Calculated properties

formula & symmetry & functional & remark & formation energy [eV per atom] \\
\hline
BiCuSr & P-6m2, hexagonal & OFR2 & doubtful: it includes the strain energy of another functional's geometry & -0.56 \\
RhIr$_3$Ta$_{12}$ & Fm-3, cubic & PET-OMat-S (machine-learned potential) & - & -0.44 \\
Sb$_4$Te$_3$ & R-3m, rhombohedral & r²SCAN+D4 & doubtful: it includes the strain energy of another functional's geometry & -0.08 \\
PtIrBa$_2$Ge & P4/nmm, tetragonal & r²SCAN+SOC & doubtful: it includes the strain energy of another functional's geometry & -0.69 \\
Zr$_2$Sc$_3$N$_4$ & R-3m, rhombohedral & vdW-DF3-opt2 & doubtful: it includes the strain energy of another functional's geometry & -1.90 \\
Al$_5$Co$_6$Ta & Cmmm, orthorhombic & HSE06 & doubtful: it includes the strain energy of another functional's geometry & -0.47 \\
GaAl$_3$P$_3$Bi & R3m, rhombohedral & PBEsol & - & -0.29 \\
ordered BiAsSe$_2$Te$_{0.25}$S$_{0.75}$ & Pm, monoclinic & r²SCAN+D3(BJ) & doubtful: it includes the strain energy of another functional's geometry & -0.22 \\
GaNi$_2$La$_2$ & C2/c, monoclinic & BEEF-vdW & doubtful: it includes the strain energy of another functional's geometry & -0.50 \\
AgGa4Al3 & C2/m & HSE06 & doubtful: it includes the strain energy of another functional's geometry & 0.08 \\
Ni$_3$PdFe$_2$Mn$_2$ & P4/mmm, tetragonal & PBEsol & - & 0.03 \\
Ir$_2$WV & Imma, orthorhombic & PET-OMat-S (machine-learned potential) & - & -0.33 \\
fergusonite lutetium niobate & C2/c, monoclinic & LAK & doubtful: it includes the strain energy of another functional's geometry & -3.40 \\
MnCrVGe & F-43m, cubic & r2SCAN & doubtful & -0.16 \\
PbBaI & R-3m, rhombohedral & rev-vdW-DF2 & - & -1.27 \\
Ra2SrPo3 & P-3m1 & PBEsol & - & -1.44 \\